First-principles data

At the DFT (PBE) level, Zr2HfSiO8 in Cmmm shows a mean electron mass of 0.79 electron masses.